First-principles data

With rev-vdW-DF2 on r2SCAN+rVV10 geometries, we obtain for one Ar atom in LaAlO3 in the amorphous state (at one cell's bottleneck, in a ring of 5 Al and 5 O atoms, centred 1.63 Å from the nearest atom of the undisturbed glass, closest contact Ar to O 2.51 Å) (remark: not checked against measurements; a learned potential made the glass; bonds of the glass change; one of the path's saddles is unconfirmed, so the barrier may be too low) an ETS − E_gas for permeation (TS: highest point of the easiest path through the glass, gas: free-gas reference state) of 3.21 eV and a percolation barrier for diffusion through the glass, measured from the deepest site of 2.58 eV.

Calculations on chd* → cyclo[CH2CHCHCHCHCH]* + H* over molybdenum (110) precovered with 2.9 (CH3)3CN adsorbates per nm² (1.75 nm² cell, chd: 1,3-cyclohexadiene) with harmonic transition-state theory on r2SCAN+rVV10//rev-vdW-DF2 (remark: the same calculation in rev-vdW-DF2 missed its lab check on clean surfaces' barriers; any barrier to entering the layer is left out; may be too fast, as any rise to the separated fragments isn't counted) yield a log10 γ (reaction probability per gas-phase collision with the surface, no blocking by the layer, 300 °C) of 0.0.

Calculations on the aqueous-phase deprotonation step [Mg(C2O4)(H2O)4] → [Mg(C2O4)(OH)(H2O)3]⁻ + H⁺ (ligand, in any protonation state: oxalate) with LC-ωPBE-D3(BJ)/SMD//B3LYP-D4 with no outer waters and a literature proton hydration energy (remark: the same calculation in ωB97M-V/SMD missed its lab check; the method's mean absolute error on like measurements is 4.1 log units) yield a −log Ka at 25 °C of 16.6.

With r2SCAN+rVV10, we obtain for a gain peak (mostly the O-H stretch of weakly hydrogen-bonded OH bonded to two Zn) in the infrared difference spectrum (after less before, reacting groups only, field normal to the surface, 20 cm-1 line width) of the step O-H* + MoO2Cl2 → O-MoO2Cl* + HCl on amorphous InGaZnO4 with 6.9 OH per nm² (1.2 nm² cell) (remark: such values missed their lab check in r2SCAN+rVV10; one small patch, and a learned potential made the glass; the product may have lower forms) a vibrational frequency in the harmonic approximation of 3713 cm^-1.

Calculations on the reaction Sn(PEt3)2* + 4 F* → Sn vacancy + SnF4(PEt3)2(g) at a top Sn atom (originally bonded to 6 F) on SnF4(001) (1.65 nm² cell) with ωB97M-V//r2SCAN+rVV10 (remark: not checked against measurements; a state may be metastable) yield an E_des of the etch product of 3.79 eV.

With r2SCAN+rVV10, we obtain for interstitial Zr inside the layer in free-standing monolayer ZrNCl (β) (remark: such values missed their lab check) a charge-state transition level (+/2+) referenced to the VBM of 1.27 eV, a charge-state transition level (+/2+) under the CBM of 0.92 eV and an ε(+2/+1) vs. vacuum of -5.68 eV.

Calculations on a Ga atom (bonded to 5 O; 3.53 Å from the defect) at interstitial H (charge +1; as a hydroxyl; nearest metals Ga at 2.5 Å, Ga at 2.5 Å, Ga at 2.7 Å, Ga at 2.9 Å and Ga at 3.1 Å) in amorphous Ga2O3 with DFT-r2SCAN (remark: such values missed their lab check; a learned potential made the glass) yield a gallium-71 quadrupolar coupling C_Q of 26.1 MHz and a quadrupolar asymmetry parameter ηQ of 0.04.

With PBEsol on HSE06 geometries, we obtain for a niobium-for-hafnium substitution neighboring a calcium-for-hafnium substitution in m-HfO2 (charge -2, spin 1/2, about C1 symmetry, nucleus: O with 1 Hf at 1.98 Å, 1 Nb at 1.99 Å and 1 Ca at 2.33 Å, 1.99 Å from the atom with the most spin) an isotropic hyperfine parameter a for ¹⁷O of 4.93 MHz, a ¹⁷O anisotropic HFCC A_aniso (A∥ = A_iso + 2A_aniso) of -4.72 MHz and a spin density integrated over the atom's Voronoi cell of 0.046 electrons.

With transition-state theory on r2SCAN+rVV10, we obtain for a single Mn adatom on Ir(111) under 3% of biaxial tension (remark: not checked against measurements; the program warned about an electronic state) a single-path hopping rate in the most favorable direction at 25 °C of 4.9e+08 s⁻¹, a single-path hopping rate in the most favorable direction at 100 °C of 2.7e+09 s⁻¹, a single-path hopping rate in the most favorable direction at 250 °C of 2e+10 s⁻¹ and a single-path hopping rate in the most favorable direction at 400 °C of 5.9e+10 s⁻¹.

Calculations on P on Si's site next to a vacancy of Si in ZrSiO4 [I41/amd] (in its lowest form at each charge) with DFT-r2SCAN (remark: the supercell may bias an open shell's anisotropy; not checked against measurements) yield a strain derivative of the formation energy in charge state 0 under tensile biaxial strain in the (001) plane of -115 meV/%, a rate of change of the formation energy with uniaxial-stress tensile strain along [100], q = 0, lowest value over orientations of -105 meV/% and a rate of change of the formation energy with uniaxial-stress tensile strain along [100], q = 0, highest value over orientations of -5 meV/%.

With DFT-PBEsol, we obtain for the band of the symmetric Rh-Ti stretch of Ti bonded to two Cl and four Rh (mixed with the symmetric Ti-Cl stretch of Cl bonded to Rh and Ti; one mode per cell) at the reacting site after the step TiCl3* → TiCl2* + Cl* (earlier: TiCl4 dissociates at its bond to Cl) on bare (111)-oriented Rh (1.0 nm² supercell) (remark: such values missed their lab check in r2SCAN+rVV10; the product may have lower forms) a vibrational frequency in the harmonic approximation of 334 cm^-1.

Calculations on an O atom (bonded to 1 In, 1 Ga and 1 Zn; to 1 In, 1 Ga and 2 Zn without the defect; 2.77 Å from the defect) at an O vacancy holding one H (charge +1; as H on metal; the missing O was bonded to 1 In, 2 Ga and 1 Zn; nearest metals Ga at 1.8 Å, In at 2.0 Å, Ga at 2.6 Å, Zn at 3.1 Å and Ga at 3.2 Å) in amorphous In-Ga-Zn-O (In:Ga:Zn = 3:2:1) with DFT-r2SCAN (remark: not checked against measurements; a learned potential made the glass; without the cell's charged background, about 0.2 eV higher per unit of positive charge; with the core hole its sign may differ) yield an initial-state oxygen 1s core-electron binding energy minus its mean value in the film without defects of 0.33 eV and a defect-induced initial-state shift in the O 1s binding energy of the same atom of 0.03 eV.

Calculations on an O atom (bonded to 3 In and 1 Zn; to 3 In without the defect; 2.84 Å from the defect) at an O vacancy with one H 4.2 Å away (charge -1; as H on metal; the missing O was bonded to 2 In and 2 Zn; the metals nearest to the vacant site are In at 1.6 Å, Zn at 2.0 Å, Zn at 2.5 Å, In at 3.1 Å and Zn at 3.3 Å) in amorphous In-Zn oxide (In:Zn = 1:2) with DFT-r2SCAN (remark: not checked against measurements; a learned potential made the glass; it may ionize in a larger cell; metals trap two of the electrons, and in HSE06 such forms are almost never as stable as charge +1; without the cell's charged background, about 0.2 eV higher per unit of positive charge; with the core hole its sign may differ) yield an initial-state oxygen 1s core-electron binding energy minus its mean value in the film without defects of -0.25 eV and a defect-induced initial-state shift in the O 1s binding energy of the same atom of -0.10 eV.

Calculations on the band of the Si-O stretch of OH bonded to Si (mixed with the bend of OH bonded to Si; motion of the slab's own bonds; the lower in wavenumber of 2 such; 2 modes per cell) at the reacting site before the step O-SiMe3* + AlMe2(OiPr) → O-AlMe(OiPr)* + SiMe4 (earlier: SiMe3(NMe2) binds at O-H and loses NMe2 as HNMe2) on (101) surface of α-cristobalite SiO2 with 4.9 Q³ silanols/nm² (1.6 nm² supercell) with r2SCAN+rVV10 (remark: not checked against measurements) yield an infrared intensity per cell for polarization perpendicular to the surface of 320 km/mol.

With r2SCAN+rVV10, we obtain for the etch step (*N)2(*NH)Hf(NH2) + HF(g) → (*N)2(*NH)HfF + NH3(g) (HF replacing NH2; Hf in place of the reacting Si atom; the site also has a dative bond to *NH) on β-phase Si3N4 (0001) surface functionalized with NH2 at 6.0 groups/nm² and NH at 6.0 groups/nm² (1.50 nm² supercell) (remark: the saddle covers only a later part of the step; the saddle may be that of another motion) a zero-point correction to the activation barrier (from the start of the path) of -0.04 eV and a ZPE correction to the transition-state energy relative to the separated reactants of 0.14 eV.

With HISS, we obtain for a vacancy on the Si site near the interface of SiO2 on the polar faces of 4H-polytype SiC, model 3 (depth 5.8 Å in 4H-SiC from interface 1, Si-face (0001) 4H-SiC/SiO2, 4-fold C-coordinated site) (remark: one site in one model; one charge is only metastable; the same calculation in HSE06 missed its lab check) an E(-3/-4) − EV in terms of the 4H-SiC valence band edge of 4.02 eV.

Calculations on dissociation of adsorbed SiH3Cl into SiH2Cl* and H* on Si-terminated CoSi2(111) bearing 1.3 ⁱPr-amd per nm² (1.49 nm² cell, iPr-amd: N,N'-diisopropylacetamidinate) with harmonic transition-state theory on RPBE//rev-vdW-DF2 (remark: DFT didn't follow the whole path; the reactant is unbound in this method, so this means little) yield a lg(k_fwd/s⁻¹) at 200 °C of 1.8, a lg(k_fwd/s⁻¹) at 300 °C of 3.5 and a lg(k_fwd/s⁻¹) at 400 °C of 4.8.

With r2SCAN+rVV10, we obtain for the band of the antisymmetric deformation of CH3 bonded to N (mixed with the umbrella of CH3 bonded to N; 17 modes per cell) at the reacting site after the step Hf(NMe2)4 → Hf(NMe2)3* + NMe2* on bare GaN(10-10) (1.0 nm² cell) (remark: the product may have lower forms) an intensity-weighted centroid of the harmonic frequencies of 1470 cm^-1 and a harmonic frequency of the deuterated isotopologue (D replacing H) of 1061 cm^-1.

Calculations on a Ga atom (bonded to 4 O; 3.65 Å from the defect) at interstitial H (charge -1; as H on metal; nearest metals Zn at 1.6 Å, Zn at 1.8 Å, Zn at 3.1 Å, Zn at 3.2 Å and Ga at 3.3 Å) in amorphous Ga-Zn oxide (Ga:Zn = 1:5) with DFT-r2SCAN (remark: such values missed their lab check; a learned potential made the glass; usually not the lowest form at this charge) yield a gallium-71 quadrupolar coupling C_Q of 11.4 MHz and a quadrupolar asymmetry parameter ηQ of 0.46.

With DFT-HSE06, we obtain for an isolated Au adatom on a freestanding 2H-phase WSe2 monolayer biaxially stretched by 2% (remark: not checked against measurements) an uncharged-defect formation energy (μ_Au from bulk fcc Au) of 2.49 eV.

Calculations on an O atom (neighbours Ga at 1.81 Å (which has 4 O), Zn at 2.00 Å (4 O), In at 2.22 Å (6 O)) in amorphous In-Ga-Zn-O (In:Ga:Zn = 3:1:2) (undefected host, quenched structure no. 5, broadening width 1 eV, energies corrected to reproduce the experimental peak in ZnO) with r2SCAN with a full core hole (remark: such values missed their lab check; a learned potential made the glass) yield a X-ray absorption onset E_onset at the O K edge (0.25 Mb criterion) of 531.73 eV, a centroid energy of the O K-edge absorption spectrum between 528 and 548 eV of 538.74 eV, a X-ray absorption peak energy Ep (O K edge, 1st of 4 peaks) of 533.3 eV, an absorption peak position E_peak at the O K edge (peak 2 of 4) of 535.3 eV, a position of the 3rd of 4 oxygen K-edge X-ray absorption peaks of 537.7 eV and a 4th peak energy in O K-XANES (of 4 peaks) of 546.6 eV.

Calculations on a bismuth-for-silicon substitution in NiSi [Pnma] (Δμi ≤ 0 and vacancy E_f ≥ 0 as the only bounds on the rich limits, no limits from other compounds) with DFT-r2SCAN (remark: not checked against measurements) yield a solution energy of Bi under Ni-rich conditions, relative to bulk Bi of 2.04 eV and a solution energy of Bi under Si-rich conditions, relative to bulk Bi of 2.99 eV.

Calculations on GB diffusion of Se in the Σ5 (210)[001] symmetric tilt GB of fcc Ag with DFT-PBEsol (remark: the same calculation in r2SCAN missed its lab check; may depend on the cell's width) yield a change in diffusion activation energy from bulk to boundary (direction of lowest activation energy) of -0.61 eV and an activation energy of the triple product sδD_gb minus that of bulk diffusion (easiest direction) of -1.08 eV.

Calculations on interstitial hydrogen near the interface between amorphous HfO2 and monolayer WS2 (distance to interface 1 = 6.0 Å, in a-HfO2, CN(O) = 1 at q = +1, CN(Hf) = 2 at q = -1) with HISS (remark: one site in one model; shallow levels aren't counted; its depth differs with its charge) yield a lowest-energy charge state throughout the monolayer WS2 gap of 1 e.

Calculations on a Ga atom (with a share of the trapped electrons; neighbours O at 1.84, 1.86 and 1.89 Å; nearest metal Ga at 2.83 Å; 1.71 Å from the defect) at an O vacancy (charge 0; the missing O was bonded to 2 Ga and 1 Zn; nearest metals Zn at 1.6 Å, Ga at 1.7 Å, Ga at 1.7 Å, Ga at 3.2 Å and Ga at 3.7 Å) in amorphous Ga-Zn-O with Ga:Zn = 5:1 with LAK on r2SCAN geometries (remark: such values missed their lab check; a learned potential made the glass) yield a gallium-71 quadrupolar coupling C_Q of 19.9 MHz and a quadrupolar asymmetry parameter ηQ of 0.59.

Calculations on beryllium-doped Hf0.5Zr0.5O2 in the polar Pca2_1 phase, Be on 3.12% of cation sites with compensating V_O on 1.56% of O sites ((111) film with εxx = εyy = -2% in the film plane, one Zr16Hf15BeO63 SQS supercell, all polar units switched together via the tetragonal phase) with r2SCAN+rVV10 (remark: the tetragonal structure is distorted) yield a V‡ per cation site of 33.02 Å^3 and a calculated E_gap (at the transition state) of 4.36 eV.

With PW6B95-D3(BJ)//ωB97X-D3(BJ), we obtain for the gas-phase reaction CoCp2 + C6H5OH → Co(OC6H5)Cp + CpH (second reactant: a molecular model of a phenolic hydroxyl; surface modeled: an oxidised carbon mask, or a resist) (remark: not checked against measurements; a ground state's spin is unsure) an enthalpy of reaction at 298 K of 81.8 kJ/mol.

Calculations on gaseous Ru(CO)3(NH3) (name: amminetricarbonylruthenium) with binary-encounter-Bethe (BEB) theory on G0W0 levels//ωB97X-D3(BJ) (remark: not checked against measurements) yield a peak value of the total electron ionisation cross-section Q_ion of 19.9 Å² and an electron energy at the ionization cross section maximum of 82 eV.

Calculations on a freestanding 0.64 nm (110) film of HfN [Fm-3m] (number of atomic layers: 4, T: 300 K, transport axis: [001]) with DFT-r2SCAN (remark: not checked against measurements; magnetic here, unlike the bulk, perhaps spuriously; functionals differ widely on its moments) yield a ballistic conductance divided by width (Gb/W) of 5.90 G₀/nm, a conductance per unit cross-section in the ballistic limit of 0.718 ×10¹⁵ S/m², a (G_bal/A)/(G_bal/A)_bulk of 0.670, a σ/σ_bulk in the constant relaxation time approximation with τ = τ_bulk of 0.419 and a relative contribution of the majority spin channel to the total ballistic conductance of 48 %.

With r2SCAN with a full core hole, we obtain for an O atom (neighbours Ga at 1.95 Å (which has 5 O), In at 2.08 Å (5 O), In at 2.09 Å (6 O), Ga at 2.27 Å (5 O)) in amorphous In-Ga-O with In:Ga = 1:5 (undefected host, quenched structure no. 1, broadening width 1 eV, energies corrected to reproduce the experimental peak in ZnO) (remark: such values missed their lab check; a learned potential made the glass) a X-ray absorption onset E_onset at the O K edge (0.25 Mb criterion) of 532.01 eV, a centroid energy of the O K-edge absorption spectrum between 528 and 548 eV of 538.75 eV, a X-ray absorption peak energy Ep (O K edge, 1st of 3 peaks) of 534.0 eV, an absorption peak position E_peak at the O K edge (peak 2 of 3) of 538.6 eV and a position of the 3rd of 3 oxygen K-edge X-ray absorption peaks of 542.4 eV.

Calculations on an In atom (bonded to 6 O; 2.81 Å from the defect) at interstitial H (charge +1; as a hydroxyl; nearest metals In at 2.6 Å, Ga at 2.7 Å, In at 2.7 Å, In at 2.8 Å and In at 2.8 Å) in amorphous In-Ga-Zn oxide (In:Ga:Zn = 3:1:1) with LAK on r2SCAN geometries (remark: such values missed their lab check, which had only other elements; a learned potential made the glass) yield a QCC C_Q for In-115 of -188 MHz.

With DFT-HSE06, we obtain for a fluorine-for-oxygen substitution neighboring a boron-for-silicon substitution in Si2N2O [Cmc21] (charge -1, spin 1/2, about C1 symmetry, nucleus: N with 3 Si at 1.69 to 1.79 Å, 1.79 Å from the atom with the most spin) (remark: this charge is never the stable one) a net p-electron spin within the atom's projector augmented-wave sphere of 0.013 electrons.